r2SCAN+rVV10 run on Ta2O5 in non-crystalline form, reaction Ta-O + HF → Ta-F + H-O of one molecule with one Ta-O bond, before the molecule approaches to attack Ta with 5 O neighbours, at one 2.06 Å bond chosen for a low-lying transition state, the departing O joined to 2 Ta at 139° to the bond (remark: a learned potential made the glass) finished: Bader charge on Ta at the site of attack = 2.92 e, leaving O Bader charge = -1.13 e
r2SCAN+rVV10 run on CF3I on clean Cu(111), non-dissociative adsorption, θ = 1.14 nm⁻² finished: shortest I-Cu bond length between adsorbate and surface = 2.67 angstrom, largest-magnitude change in I-C bond length on adsorption (signed) = 0.163 angstrom, largest-magnitude change in C-F bond length on adsorption (signed) = -0.002 angstrom